Simulation summary

With DFT-PBE, we obtain for Lu3Sc5Te (P-62m) a density of states within about 0.2 eV of the Fermi energy of 1.155 states/eV per atom.